Calculated properties

At the r2SCAN, against HSE06's band edges level, indium on the phosphorus site (InP) in beta-CdP₂ shows an EC − ED of 1.54 eV, an acceptor level position above Ev of 1.39 eV, a deepest defect transition level, from the nearer of the VBM and CBM of 0.75 eV, a defect emission peak energy of 1.24 eV and a classical carrier capture barrier ΔEb of 2.51 eV.
According to r2SCAN, against HSE06's band edges, a gallium interstitial (Gaᵢ) in rhombohedral perovskite BiAlO₃ has an EC − ED of 0.27 eV, an acceptor level position above Ev of 3.87 eV and a deepest defect transition level, from the nearer of the VBM and CBM of 1.10 eV.
According to r2SCAN, against HSE06's band edges, vanadium on the tellurium site in Si19 Te8 [R3c, no. 161] has an EC − ED of 0.35 eV, an acceptor level position above Ev of 1.06 eV and a deepest defect transition level, from the nearer of the VBM and CBM of 0.64 eV.
At the r2SCAN, against HSE06's band edges level, Ge on As's site in MgAs2 [I4122] shows an EC − ED of 1.11 eV, a deepest defect transition level, from the nearer of the VBM and CBM of 0.63 eV, an acceptor level position above Ev of 0.63 eV, a classical carrier capture barrier ΔEb of 0.19 eV and a photon energy at the acceptor emission maximum of 0.51 eV.
According to r2SCAN+rVV10, against HSE06's band edges, a sulfur interstitial (Sᵢ) in In1 Si1 Te3 [P3̄1m, no. 162] has an EC − ED of 0.49 eV and a deepest defect transition level, from the nearer of the VBM and CBM of 0.47 eV.
At the r2SCAN, against HSE06's band edges level, strontium on the lanthanum site (SrLa) in Ba3 La4 O9 [R3, no. 146] shows an EC − ED of 3.44 eV, an acceptor level position above Ev of 0.93 eV, a deepest defect transition level, from the nearer of the VBM and CBM of 0.93 eV, a defect emission peak energy of 2.64 eV and a classical carrier capture barrier ΔEb of 1.62 eV.
At the r2SCAN, against HSE06's band edges level, bismuth on the sulfur site (BiS) in Be2 Cu1 Ga1 S4 [I4̄2m, no. 121] shows an EC − ED of 2.44 eV, an acceptor level position above Ev of 2.02 eV and a deepest defect transition level, from the nearer of the VBM and CBM of 1.39 eV.
At the r2SCAN, against HSE06's band edges level, Sn on Se's site in MgBeSe2 [I-42d] shows an EC − ED of 2.27 eV, an acceptor level position above Ev of 2.39 eV and a deepest defect transition level, from the nearer of the VBM and CBM of 1.38 eV.